Computed values

| Formula | System | Method | Remark | Gas-phase electronic part of the Gibbs energy barrier at 25 °C [kJ/mol] | Continuum solvation part of the Gibbs energy barrier at 25 °C [kJ/mol] | Zero-point part of the Gibbs energy barrier at 25 °C [kJ/mol] | Thermal enthalpy part of the Gibbs energy barrier at 25 °C [kJ/mol] | Entropic (-TΔS) part of the Gibbs energy barrier at 25 °C [kJ/mol] |
|---|---|---|---|---|---|---|---|---|
| aqueous oxidation of the Si-Si bond of Si(SiH3)(PH2)(OH)-SiH3 (a cluster model of silicon with phosphorus) by peracetic acid | 3 additional explicit water molecules, 1 M etchant, stepwise oxidation | ωB97M-V/SMD//B3LYP-D4 | this method missed its lab check | 23.4 | -0.2 | 6.0 | -2.8 | 62.1 |
| the aqueous oxidation of the Si-Ge bond of SiH(GeH3)2-GeH3 (a cluster model of SiGe) by H2O2 | 3 further explicit waters, etchant at 1 mol/L, one-step oxidation | ωB97M-V/SMD//B3LYP-D4 | this method missed its lab check; ωB97M-V's barriers for Ge and SiGe are far above those from measured etch rates | 65.8 | 30.4 | -3.3 | -0.3 | 53.5 |